Calculations on a freestanding corundum-type Al2O3 (α phase, R-3c) nanosheet with (10-10) faces and a thickness of 12 cation layers (Miller indices referred to a 4.8 × 4.8 × 13.0 Å cell, NH substituted for O, 3 per 62 Å² surface cell on each side) with r²SCAN+rVV10 (remark: not checked against measurements) yield a ⟨d_bond⟩ in cation layer 1 from the surface (both faces averaged) of 1.829 angstrom, a ⟨d_bond⟩ in cation layer 2 from the surface (both faces averaged) of 1.913 angstrom, a ⟨d_bond⟩ in cation layer 3 from the surface (both faces averaged) of 1.886 angstrom, a ⟨d_bond⟩ in cation layer 4 from the surface (both faces averaged) of 1.901 angstrom, a ⟨d_bond⟩ in cation layer 5 from the surface (both faces averaged) of 1.900 angstrom and a ⟨d_bond⟩ in cation layer 6 from the surface (both faces averaged) of 1.898 angstrom. Calculations on a single Ni adatom on θ-TaN(0001), with a full layer of NH in the places of the next N with RPBE (remark: the same calculation in r2SCAN+rVV10 missed its lab check on barriers; an idealized termination) yield a hopping diffusion barrier E_hop along the lowest-barrier direction of 0.584 eV. With LAK on r²SCAN geometries, we obtain for an In atom (bonded to 5 O and 1 H; to 6 O without the defect; 1.95 Å from the defect) at an O vacancy holding one H (charge -1; as H on metal; the missing O was bonded to 3 In and 1 Zn; nearest metals In at 1.7 Å, In at 2.3 Å, In at 2.5 Å, In at 2.5 Å and Zn at 3.5 Å) in amorphous ternary oxide containing indium and zinc in a mole ratio of 1 to 1 (remark: such values missed their lab check, which had only other elements; a learned potential made the glass; it may ionize in a larger cell; metals trap two of the electrons, and in HSE06 such forms are almost never as stable as charge +1) a ¹¹⁵In quadrupole coupling C_Q (eQV_zz/h) of 111 MHz. Calculations on a free-standing (111) film of 5 cation layers cut from monoclinic (P21/c) HfO2 (with 1 × (3 O replaced by 2 N) on each face per 49 Å² cell) with r²SCAN+rVV10 (remark: not checked against measurements) yield an average bond length of 4-fold coordinated surface N of 2.13 angstrom, an average Bader charge of 4-fold coordinated surface N of -1.70 e, an average bond length of 2-fold coordinated surface O of 2.05 angstrom, an average Bader charge of 2-fold coordinated surface O of -1.32 e, an average bond length of 3-fold coordinated surface O of 2.17 angstrom and an average Bader charge of 3-fold coordinated surface O of -1.34 e. Calculations on Si segregated to the Σ11 (113)[1-10] symmetric tilt GB in face-centred cubic Ir (sitting substitutionally on Ir positions, solute excess counted as 8.16 solute atoms per nm²) with r²SCAN + Landauer transport (remark: this method missed its lab check on pure metals' clean boundaries; the solute changed the boundary's structure; may not be converged) yield a solute-induced increase in specific grain boundary resistance of 0.449 fΩ m², an area-normalized resistance of 0.733 fΩ m², a mean reflection coefficient for electrons of 59.9 % and a Landauer–Büttiker conductance per unit area of 0.8172 ×10¹⁵ S/m². Calculations on aqueous-phase Si–N bond cleavage by H2O in the silicon nitride model cluster Si(NH2)3-NHSiH3 (3 additional explicit water molecules, pure water, associative mechanism) with DLPNO-CCSD(T)/CBS//B3LYP-D4 plus ωB97M-V/SMD solvation (remark: this method missed its lab check; in ωB97M-V/SMD it lies below a neighboring minimum, so is no barrier from that side) yield a G_rel of the 3rd TS (H transfer, T = 25 °C, zero at separated reactants) of 36.6 kJ mol⁻¹. With ωB97M-V//ωB97X-D3(BJ), we obtain for gaseous Al(NEtMe)2 (name: bis(ethylmethylamido)aluminium) an Al 3s component of the MO emptied upon vertical ionization of 37 %, an Al 3p component of the MO emptied upon vertical ionization of 33 %, a N 2p component of the MO emptied upon vertical ionization of 14 %, a C 2p component of the MO emptied upon vertical ionization of 4 %, a N 2s component of the MO emptied upon vertical ionization of 4 % and a contribution from outside the free atoms' occupied shells to the orbital emptied by vertical ionisation of 5 %. With ωB97X-D3(BJ), we obtain for the TS for the gas-phase reaction of SiCl3(CH2CH2CH3) with Si(CH3)(OSiH3)3 to give SiCl2(CH3)(CH2CH2CH3) and SiCl(OSiH3)3 (singlet path; second reactant: a molecular model of a methyl; surface modeled: a low-k organosilicate) an imaginary frequency ν‡ (absolute value) of 164 1/cm, an interatomic distance of the additional Si···Si contact between the reactants of 2.97 angstrom, a MBO of the additional inter-reactant Si–Si bond of 0.15 and a net Hirshfeld charge on the first reactant moiety of -0.13 e. With rev-vdW-DF2, we obtain for BH3 adsorbed on the Mo(110) surface precovered with 2.9 × 10^14 (CH3)3CN/cm² (slab cell with a surface area of 1.75 nm²) (remark: this method missed its lab check on clean surfaces) an adsorption energy (negative values indicate binding) of -2.89 eV. Calculations on the aqueous half-reaction [MoO3F(H2O)]⁻ + H⁺ + e⁻ ⇌ [MoOF(OH)3]⁻ with ωB97M-V/SMD//B3LYP-D4 with no outer waters (remark: this method missed its lab check; the method's mean absolute error on like measurements is 0.49 V) yield a standard reduction potential vs. SHE of 0.26 V. With B2GP-PLYP-D3(BJ)//ωB97X-D3(BJ), we obtain for the gas-phase dissociative electron attachment e⁻ + Ga(O)Me → GaO⁻ + CH3 (remark: not checked against measurements) a thermochemical threshold at 0 K of 0.36 eV. Calculations on an isolated system of one neutral calcium atom and one neutral cadmium atom (in the lowest electronic state located) with scalar-relativistic r²SCAN yield an excitation energy from the lowest to the next electron configuration found at 0.45 Å of 0.04 eV, an excitation energy from the lowest to the next electron configuration found at 0.5 Å of 0.01 eV, an excitation energy from the lowest to the next electron configuration found at 0.6 Å of 0.05 eV, an excitation energy from the lowest to the next electron configuration found at 1.3 Å of 0.86 eV, an excitation energy from the lowest to the next electron configuration found at 1.4 Å of 0.61 eV and an excitation energy from the lowest to the next electron configuration found at 1.5 Å of 0.42 eV. Calculations on the etch step (*O)2(*S)SiF + HF(g) + H2O(g) → (*O)2SiF2 + *SH + H2O(g) (HF breaking the Si-S back bond, with H2O as the proton's relay; S in place of one of the site's O neighbours) on (101) surface of α-cristobalite SiO2 with a single-silanol density of 4.9 nm⁻² (A_cell = 1.63 nm²) with r²SCAN+rVV10 (remark: not checked against measurements) yield an E_coads (both molecules before reaction, negative when bound) of -1.36 eV, a reaction energy from separated reactants to separated products of -0.14 eV, a reaction energy from separated reactants to separated products at the most favorable site found of -0.22 eV, an E(adsorbed products) − E(separated reactants) of -0.63 eV and a desorption energy E_des of the volatile product of 0.49 eV. With PBE0-D3(BJ)//ωB97X-D3(BJ), we obtain for the gas-phase electron–ReO(NH2) collision process yielding the Re(NH2)⁺ fragment ion, a neutral O atom and 2 free electrons (remark: not checked against measurements) a thermochemical threshold at 0 K of 13.71 eV. Calculations on an In atom (bonded to 4 O; to 5 O without the defect; 2.70 Å from the defect) at an O vacancy holding one H (charge +1; as H on metal; the missing O was bonded to 1 In, 1 Ga and 2 Zn; nearest metals Ga at 1.9 Å, Zn at 2.4 Å, Zn at 2.5 Å, In at 2.8 Å and Ga at 3.3 Å) in amorphous InGaZnO4 generated with a cooling rate of 270 K/ps with r2SCAN meta-GGA (remark: not checked against measurements; a learned potential made the glass; without the cell's charged background, about 0.2 eV higher per unit of positive charge; with the core hole its sign may differ) yield an initial-state contribution to the In 1s binding energy shift from the average over In atoms in the defect-free film of 0.52 eV and an In 1s binding energy shift without final-state effects, relative to the same atom in the absence of the defect of 0.51 eV. Calculations on Ru-site Al at an ⟨a⟩ edge dislocation of the prismatic slip system in ruthenium metal (P63/mmc) (1/3⟨11-20⟩(1-100) slip system, line direction ξ = [0001], 1 defect per 8.5 Å of line length) with DFT (PBEsol) yield a bulk value of the shortest Al bond length of 2.65 angstrom and a net charge on the aluminum atom from Löwdin population analysis, in the bulk of -0.51 e. With r²SCAN (VASP), we obtain for Ti substituting for In at an intrinsic stacking fault (ISF) on (111) in indium(III) phosphide (F-43m) (net charge +1 e) a Bader charge of Ti at the site nearest the fault plane of 1.6 e, a minimum Ti–P separation for the site nearest the fault plane of 2.412 angstrom, an off-site shift Δr(Ti) at the site closest to the fault of 0.01 angstrom, a net atomic charge of Ti from Bader analysis, far from the fault of 1.6 e, a smallest titanium–phosphorus separation well away from the fault of 2.418 angstrom and an off-center displacement of Ti far from the fault of 0.00 angstrom. Calculations on an O atom (bonded to 3 In; to 4 In without the defect; 3.79 Å from the defect) at interstitial H (charge -1; as a hydroxyl; nearest metals Ga at 2.4 Å, Zn at 2.5 Å, Zn at 2.5 Å, In at 2.5 Å and Zn at 2.6 Å) in amorphous InGaZnO_x (In/Ga/Zn molar ratio 2/1/3) with r2SCAN meta-GGA (remark: not checked against measurements; a learned potential made the glass; it may ionize in a larger cell; metals trap two of the electrons, and in HSE06 such forms are almost never as stable as charge +1; includes a lasting rearrangement of the glass; without the cell's charged background, about 0.2 eV higher per unit of positive charge; with the core hole its sign may differ) yield an initial-state contribution to the O 1s binding energy shift from the average over O atoms in the defect-free film of -0.21 eV and an O 1s binding energy shift without final-state effects, relative to the same atom in the absence of the defect of -0.38 eV. With HSE06 hybrid DFT, we obtain for a substitutional potassium impurity in cubic diamond (carbon) (remark: a further charge may be stable) a highest thermodynamically stable charge state of 1 e and a lowest charge state that is stable of -2 e. With RPBE on rescaled rev-vdW-DF2 geometries, we obtain for S in place of one W atom 1.2 Å below the Si-terminated tetragonal WSi2(112) surface (S relaxes off the site) (remark: the same calculation in rev-vdW-DF2 missed its lab check on pure metals; metastable, as the impurity lies over 1 eV lower away from the site) an energy to replace one tungsten atom with sulfur, using gaseous H2S minus H2 as the source and solid tungsten as the sink of 2.69 eV and a solute segregation energy (zero at the corresponding site 5.1 Å deep, negative where this site is more stable) of -1.92 eV. Calculations on the reaction Mo(CO)6 → Mo(CO)5* + CO on 2×1 reconstruction of Si(100) with one OH and one H coadsorbed on each dimer and OH at the same end of every dimer in a row (surface cell area 1.18 nm², p = 10 Pa) with transition-state theory on HSE06-D3(BJ)//r²SCAN+rVV10 (remark: r2SCAN+rVV10 missed its lab check on sticking probabilities) yield a log10(net TOF / s⁻¹) at 150 °C, without competing reactions of -10.4, a log10(net TOF / s⁻¹) at 250 °C, without competing reactions of -8.5, a log10(net TOF / s⁻¹) at 350 °C, without competing reactions of -7.1 and a log10(net TOF / s⁻¹) at 450 °C, without competing reactions of -6.1. Calculations on an H atom (of a hydroxyl; nearest O at 0.976 and 2.00 Å; its O has In at 2.07 Å (which has 5 O), In at 2.14 Å (6 O)) at interstitial H (charge +1; as a hydroxyl; nearest metals In at 2.6 Å, Ga at 2.6 Å, In at 2.8 Å, In at 3.1 Å and In at 3.1 Å) in amorphous InGaZnO_x (In/Ga/Zn molar ratio 3/2/1) with LAK on r²SCAN geometries (remark: such values missed their lab check, which had only other elements; a learned potential made the glass; includes a lasting rearrangement of the glass) yield a NQCC C_Q for ²H of 0.258 MHz and an electric field gradient asymmetry parameter of 0.04. With r²SCAN-D4/SMD//B3LYP-D4, we obtain for Si–N bond cleavage in the silicon nitride cluster model Si(NH2)2F-NHSiH3 by F⁻ with NH4⁺ in aqueous solution (3 additional explicit water molecules, 1 M preassociated etchant, associative pathway) (remark: this method missed its lab check; the change with temperature is unreliable; probably overstates the barrier, as another protonated group would leave first; ωB97M-V's Si-N barriers are far below those from measured etch rates) a log10 of the pseudo-first-order Eyring rate constant per bond in s⁻¹ at 80 °C and 1 mol/L preassociated etchant of 7.1. With r²SCAN+rVV10, we obtain for La-doped wurtzite AlN with La on 4.17% of cation sites (fully relaxed Al46La2N48 supercell, one special quasi-random structure) an average Z*_Born(Al) for directions perpendicular to c of 2.55 e, an average Born effective charge of Al, ∥ c of 2.70 e, an average Z*_Born(La) for directions perpendicular to c of 3.83 e, an average Born effective charge of La, ∥ c of 3.90 e, an average Z*_Born(N) for directions perpendicular to c of -2.61 e and an average Born effective charge of N, ∥ c of -2.75 e. Calculations on La-doped wurtzite Al0.67Sc0.33N with La on 2.08% of cation sites (single-domain, fully relaxed Al31Sc16LaN48 supercell, one special quasi-random structure) with DFT (PBEsol) (remark: not checked against measurements) yield a piezoelectric stress coefficient e33 of 2.68 C/m2, a piezoelectric stress coefficient e31 of -0.73 C/m2, a piezoelectric stress coefficient e15 of -0.31 C/m2 and a clamped-film piezoelectric coefficient e31,f of -2.58 C/m2. Calculations on the reaction CHCHC* → CHC* + CH* on Ni-terminated δ-Ni2Si(100) (axes b < a < c) with RPBE//rev-vdW-DF2 (remark: not checked against measurements) yield an energy change of the surface reaction, each species adsorbed on its own of 1.13 eV. Calculations on Mo(NH)(OH)Cl2_ads → Mo(OH)Cl2_ads + NH_ads on Mo2N(001) (β phase, Mo/N surface termination) with r²SCAN+rVV10//rev-vdW-DF2 (remark: this method puts whole depositions too far uphill; the program warned about an electronic state) yield an energy change of the surface reaction, each species adsorbed on its own of 0.50 eV. Calculations on the reaction Mo(C6H6)* + H2 → MoH(C6H6·H)* on amorphous Si3N4 with 4.3 NH2 and 4.3 NH per nm², carrying the product of Mo(C6H6)2 → Mo(C6H6)* + C6H6 (in-plane cell area 1.16 nm²) with HSE06-D3(BJ)//r²SCAN+rVV10 (remark: not checked against measurements; a lower path may exist; its edge-sharing tetrahedra may be unusually reactive; one patch of a glass that a learned potential made; the precursor's own reaction is doubtful; the slab has a lower form) yield a ΔE‡ relative to the separated reactants of 0.63 eV. Calculations on F on C's site in 4H-SiC (P63mc) (4H polytype, charge 0, spin 1/2, on the quasi-cubic site of C, about Cs symmetry, nucleus: Si with 4 C at 1.88 to 1.89 Å, 2.87 Å from the atom with the most spin, mean of 2 alike) with DD-PBE0 on HSE06 geometries yield a ∫(ρ↑ − ρ↓) dV over the atom's Voronoi cell of 0.008 electrons. Calculations on an ordered monolayer of the thiol C6HF5S (R-SH → RS* + ½ H2, R = pentafluorophenyl) on clean Cu(111) single-crystal surface with optB88-vdW on rev-vdW-DF2 geometries (remark: not checked against measurements; without the metal adatoms that real thiolates bind; a small difference, which magnifies errors) yield an incremental reaction energy per added molecule (2.60 → 3.04 nm⁻², negative if exothermic) of -2.2 eV and an incremental reaction energy per added molecule (3.04 → 3.64 nm⁻², negative if exothermic) of -0.7 eV. With ωB97M-V/SMD//B3LYP-D4, we obtain for the conversion of H2O and SiF(OH)(SiH3)2 to SiF(OH)2(SiH3) and SiH4 in an aqueous medium (non-ionized species at 1 mol·L⁻¹ in pure water, solvent not modeled explicitly) (remark: checked against only a few measurements) a free-energy change ΔG from reactants to products at 25 °C of -129.8 kJ mol⁻¹ and a change in electronic energy on reaction of -114.5 kJ mol⁻¹. Calculations on an extra Ga atom in amorphous silicon oxycarbide with 9% C and no H (charge 0, mean over cells' lowest sites) with DD-PBE0 on r²SCAN geometries (remark: not checked against measurements; the glass is a bond-switching model) yield a solution energy relative to an isolated Ga atom of -1.12 eV.